Formula  Case  Method  Remark  Result
Si(100)-(2×1), with one H on each dimer atom  reaction Si-H* + InCp → Si-In* + CpH (ligand exchange on a hydrogen-ended surface), 1.18 nm² cell  transition-state theory on HSE06-D3(BJ)//r²SCAN+rVV10 with a ωB97M-V cluster correction  not checked against measurements  base-10 logarithm of the forward reaction rate (s⁻¹ per vacant site) for the gaseous reactant at 1 Torr and 100 °C -13.0; base-10 logarithm of the forward reaction rate (s⁻¹ per vacant site) for the gaseous reactant at 1 Torr and 200 °C -9.8; base-10 logarithm of the forward reaction rate (s⁻¹ per vacant site) for the gaseous reactant at 1 Torr and 300 °C -7.7; base-10 logarithm of the forward reaction rate (s⁻¹ per vacant site) for the gaseous reactant at 1 Torr and 400 °C -6.2; log10 k for the surface reaction of the adsorbed reactant (k in s⁻¹, 100 °C) -6.9; log10 k for the surface reaction of the adsorbed reactant (k in s⁻¹, 200 °C) -2.7
α-cristobalite SiO2(101) surface with 4.9 NH2 groups per nm²  etch step (*O)3Si(OH) + H2O(g) → (*O)2Si(OH)2 + *OH (H2O breaking the Si-O back bond), 1.63 nm² surface cell  transition-state theory on r²SCAN+rVV10  this method missed its lab check on barriers; a higher saddle may lie on the way; the surface is metastable, as it has a lower form  base-10 logarithm of the reaction rate in s⁻¹ per unoccupied site, starting from the gaseous reactant at 1 Torr and 25 °C -16.9; base-10 logarithm of the reaction rate in s⁻¹ per unoccupied site, starting from the gaseous reactant at 1 Torr and 250 °C -8.9; base-10 logarithm of the reaction rate in s⁻¹ per unoccupied site, starting from the gaseous reactant at 1 Torr and 600 °C -4.5; log₁₀ of the surface reaction rate constant k (s⁻¹) from the adsorbed state at 25 °C -14.6; log₁₀ of the surface reaction rate constant k (s⁻¹) from the adsorbed state at 250 °C -2.9; log₁₀ of the surface reaction rate constant k (s⁻¹) from the adsorbed state at 600 °C 3.4
(110) surface of germanium with every outermost atom terminated by a single hydrogen atom  etch step (*Ge)(*GeH)2GeF + H2O(g) → (*GeH)2GeF(OH) + *GeH (H2O breaking the Ge-Ge back bond), 1.36 nm² surface cell  transition-state theory on r²SCAN+rVV10  this method missed its lab check on barriers  base-10 logarithm of the reaction rate in s⁻¹ per unoccupied site, starting from the gaseous reactant at 1 Torr and 25 °C -14.9; base-10 logarithm of the reaction rate in s⁻¹ per unoccupied site, starting from the gaseous reactant at 1 Torr and 250 °C -7.5; base-10 logarithm of the reaction rate in s⁻¹ per unoccupied site, starting from the gaseous reactant at 1 Torr and 600 °C -3.4; log₁₀ of the surface reaction rate constant k (s⁻¹) from the adsorbed state at 25 °C -10.5; log₁₀ of the surface reaction rate constant k (s⁻¹) from the adsorbed state at 250 °C -1.3; log₁₀ of the surface reaction rate constant k (s⁻¹) from the adsorbed state at 600 °C 3.6
β-Si3N4(0001) with a mixed termination of 6.0 NH and 6.0 F per nm²  etch step (*N)2(*NH)SiF + H2O(g) → (*N)(*NH)SiF(OH) + *NH (H2O breaking the Si-N back bond (to *N)), 1.50 nm² surface cell  transition-state theory on HSE06-D3(BJ)//r²SCAN+rVV10 with a CCSD(T) cluster correction  r2SCAN+rVV10 missed its lab check on barriers  base-10 logarithm of the reaction rate in s⁻¹ per unoccupied site, starting from the gaseous reactant at 1 Torr and 25 °C -24.6; base-10 logarithm of the reaction rate in s⁻¹ per unoccupied site, starting from the gaseous reactant at 1 Torr and 250 °C -13.5; base-10 logarithm of the reaction rate in s⁻¹ per unoccupied site, starting from the gaseous reactant at 1 Torr and 600 °C -7.4; log₁₀ of the surface reaction rate constant k (s⁻¹) from the adsorbed state at 25 °C -20.5; log₁₀ of the surface reaction rate constant k (s⁻¹) from the adsorbed state at 250 °C -7.3; log₁₀ of the surface reaction rate constant k (s⁻¹) from the adsorbed state at 600 °C -0.2